DFT results

According to rMS-RPBEl, SrCaIrGaO6 (Cm, #8) (remark: doubtful: it includes the strain energy of another functional's geometry) has an E_f of -1.71 eV/atom.